Calculated properties

When the (11-20) surface of Zr2CSn MAX phase (P63/mmc) (8.4 Å film) is calculated with GGA-PBE, the WF is 3.48 eV.
When the (010) surface of AuCuSn2 (Pnnm) (10.8 Å film) is calculated with WC, the WF is 4.33 eV.
We ran DFT-LDA on a two-dimensional (2D) nanosheet of α-MoCl3 (number of layers: 2) (remark: doubtful) and found that its WF is 5.32 eV.
We ran GGA-PBE on a (111)-oriented film of RuGe2 (film thickness ~14 Å) and found that its WF is 4.62 eV.
We ran GGA-PBEsol on the (010) surface of Mo2GeSi3 (Amm2) (9.1 Å film) and found that its WF is 4.29 eV.
We ran GGA-PBE on the (100) surface of CoNiGeSi (P21) (4.5 Å film) and found that its WF is 4.45 eV.
When a (001)-oriented film of Nb (thickness ~12 Å, Mo replacing the outermost Nb atoms) is calculated with r²SCAN+rVV10 (remark: doubtful), the WF is 3.77 eV.
When the (001) face of Co3Cu2 (#71) (film 6.3 angstroms in thickness) is calculated with GGA-PBE, the WF is 4.45 eV.
We ran r²SCAN+rVV10 on a two-dimensional (2D) nanosheet of HfSeTe (#156) (number of layers: 2) (remark: doubtful) and found that its WF is 4.91 eV.
We ran PW91 on a (110)-oriented film of ZrS (thickness ~8 Å, Te replacing the outermost S atoms) and found that its WF is 3.94 eV.
We ran r²SCAN+rVV10 on the (001) surface of IrPd2NiGe2 (P-4m2) (6.4 Å film) and found that its WF is 4.78 eV.
We ran AM05 on the (110) surface of Au (Im-3m) (7.0 Å film) and found that its WF is 5.26 eV. Measurements on Au (fcc, Fm-3m) find a work function of 5.2 eV (single crystal, (110) face).
When the (001) face of TaAl12 (#204) (film 7.7 angstroms in thickness) is calculated with GGA-PBE, the WF is 4.17 eV.
When In_Ge in a sheet of GeGaSbTe4 (substitution level 1/4) is calculated with GGA-PBEsol (remark: doubtful), the WF is 4.89 eV.
We ran GGA-PBEsol on the (100) face of FeCoNi (#107) (film 4.9 angstroms in thickness) and found that its WF is 4.54 eV.
When the (001) face of MnP-type PtGe (#62) (film 6.1 angstroms in thickness) is calculated with DFT-LDA, the WF is 4.87 eV.
We ran DFT-LDA on the (110) face of TiTaSi4 (#22) (film 6.2 angstroms in thickness) and found that its WF is 4.19 eV.
When a (10-10)-oriented film of NbN (film thickness ~8 Å) is calculated with DFT-LDA, the WF is 3.84 eV.
We ran GGA-PBEsol on a (0001)-oriented film of TaCo3 (thickness ~10 Å, Al replacing the outermost Co atoms) and found that its WF is 4.28 eV.
When a two-dimensional (2D) nanosheet of TiSnS2Se2 (#12) (number of layers: 2) is calculated with PBE+rVV10L, the WF is 5.91 eV.
When the (001) surface of FeTi2S2Se2 (C2/m) (10.5 Å film) is calculated with r²SCAN (remark: doubtful), the WF is 5.00 eV.
We ran GGA-PBE on As_Se in a sheet of FeSe (doped with 5.56% arsenic) (remark: doubtful) and found that its WF is 4.40 eV.
When a (110)-oriented film of RuRhAl2 (thickness ~10 Å, Ge replacing the outermost Al atoms) is calculated with vdW-DF-cx, the WF is 4.75 eV.
When the (11-20) surface of TaSiC2 (P3m1) (4.8 Å film) is calculated with GGA-PBEsol, the WF is 4.33 eV.
We ran GGA-PBEsol on the (11-20) face of NbGaC2 (#164) (film 8.8 angstroms in thickness) and found that its WF is 4.29 eV.
When the (100) face of NbAs2 (#12) (film 8.2 angstroms in thickness) is calculated with GGA-PBE, the WF is 4.57 eV.
We ran revPBE on the (110) face of RhPt (#123) (film 7.7 angstroms in thickness) and found that its WF is 5.23 eV.
When the (010) face of TaW3Ag (#8) (film 4.6 angstroms in thickness) is calculated with r²SCAN, the WF is 4.57 eV.
We ran GGA-PBE on the (010) face of TaTiO4 (#65) (film 13.6 angstroms in thickness) and found that its WF is 4.32 eV.
When the (100) face of TiW2 (#69) (film 7.9 angstroms in thickness) is calculated with r²SCAN+rVV10, the WF is 4.11 eV.
When the (110) surface of beta-LiAl (Fd-3m) (15.7 Å film) is calculated with r²SCAN+D3(BJ), the WF is 4.10 eV.
When the (11-20) face of AgAuIn2O4 (#187) (film 6.6 angstroms in thickness) is calculated with GGA-PBEsol, the WF is 4.72 eV.